Simulation summary

TiW4Si10 [I4/mmm, tetragonal] / r²SCAN / interband ε_2 at 3 eV: 20 / interband ε_2 at 5 eV: 23
Y6Rh5Zn [Immm, orthorhombic] / r²SCAN / elastic constant C11: 154 GPa / elastic constant C12: 82.4 GPa / elastic constant C13: 80.3 GPa / elastic constant C22: 156 GPa / elastic constant C23: 80.0 GPa / elastic constant C33: 158 GPa
Rb4AuHCl2 [P2/m, monoclinic] / r²SCAN+rVV10 / number of electrons in occupied 4p states per Rb atom: 6.0 / normalized first moment of the occupied Rb 4p projected density of states about the VBM: -10.41 eV / number of electrons in occupied 5d states per Au atom: 10 / normalized first moment of the occupied Au 5d projected density of states about the VBM: -1.91 eV / number of electrons in occupied 1s states per H atom: 1.6 / normalized first moment of the occupied H 1s projected density of states about the VBM: -0.11 eV
Pd8Sn2Sb [C2/m, monoclinic] / r²SCAN / PDOS(E_F) of palladium 4d orbitals per eV per atom of Pd: 0.28 / PDOS(E_F) of tin 5s orbitals per eV per atom of Sn: 0.11 / PDOS(E_F) of tin 5p orbitals per eV per atom of Sn: 0.39 / PDOS(E_F) of antimony 5s orbitals per eV per atom of Sb: 0.078 / PDOS(E_F) of antimony 5p orbitals per eV per atom of Sb: 0.46
B [P42/nnm] / r²SCAN / volume-normalized absorption cross section of a small nanosphere in water (400–700 nm): 22 μm²/μm³ / volume-normalized absorption cross section of a small nanosphere in water (700–1350 nm): 16 μm²/μm³
Zr2PdAl3 [R-3m] / r²SCAN / Drude plasma frequency: 3.76 eV / root-mean-square Fermi velocity: 4.31 ×10⁵ m/s / product of electrical resistivity ρ and carrier mean free path λ: 15.9 ×10⁻¹⁶ Ω m² / lowest Drude plasma frequency: 3.72 eV / largest principal plasma frequency: 3.84 eV / ρ × λ (best axis): 15.1 ×10⁻¹⁶ Ω m²
C4H3KO4 [Pbcm] / r²SCAN+rVV10 / CBM effective mass: 6.60 mₑ
BaIn2Sn2 [I4/mmm, tetragonal] / r²SCAN / interband ε_2 at 0.5 eV: 33 / interband ε_2 at 0.75 eV: 28 / interband ε_2 at 1 eV: 29 / interband ε_2 at 1.25 eV: 26 / interband ε_2 at 1.5 eV: 25 / interband ε_2 at 2 eV: 29
Ho6OsO12 [R-3, rhombohedral] / r²SCAN / total mag. moment w/o 4f contribution: 0.00 μB per formula unit
Tl3Pb2TaS6 [C2/m, monoclinic] / r²SCAN+rVV10 shifted to the HSE06 gap / c-axis refractive index at 589 nm: 4.27 / n (E ∥ b, λ = 589 nm): 4.59 / RI (589 nm, ⊥ bc plane): 4.72
PdAg2Al6 [Immm, orthorhombic] / r²SCAN / volume-normalized absorption cross section of a small nanosphere in water (400–700 nm): 20 μm²/μm³ / volume-normalized absorption cross section of a small nanosphere in water (700–1350 nm): 1.9 μm²/μm³
RbKHgCl4 [P21/m, monoclinic] / r²SCAN+rVV10 / first-neighbor distance r(Hg–Cl): 2.47 Å / first-neighbor distance r(K–Cl): 3.14 Å / first-neighbor distance r(Rb–Cl): 3.20 Å
Mg2Cr3TiS8 [R-3m, rhombohedral] / r²SCAN / number of electrons in occupied 3d states per Cr atom: 4.6 / normalized first moment of the occupied Cr 3d projected density of states about the VBM: -3.13 eV / number of electrons in occupied 3d states per Ti atom: 2.6 / normalized first moment of the occupied Ti 3d projected density of states about the VBM: -2.85 eV / number of electrons in occupied 3p states per S atom: 4.9 / normalized first moment of the occupied S 3p projected density of states about the VBM: -3.88 eV
Nb2Ni3Ge [P63/mmc, hexagonal] / r²SCAN / volume magnetization μ_0M: 0.45 T / electron spin polarisation at ε_F: 9 %
C16H12MnN2O4 [P-1, triclinic] / r²SCAN+rVV10 shifted to the HSE06 gap / static refractive index n(0): 1.85 / electronic dielectric constant: 3.41 / optical constant n at 589 nm: 1.92 / Δn (long-wavelength limit): 0.487 / optical birefringence at 589 nm: 0.576 / optical absorption edge at 1 μm⁻¹ (direct transitions only): 2.70 eV
Ba2Ti3Ru4O18 [P21/c] / r²SCAN / volume per atom: 12 Å³ per atom